DFT results

According to r²SCAN+rVV10, orthorhombic Mg2ZnIn [Cmmm] (constrained to the Mg2AuIn lattice) (remark: doubtful) has an average Fermi velocity of 10.24 10⁵ m/s.
According to HISS, tetragonal Zr4PdAg [P4/mmm] has a computed band gap of 0.0 eV.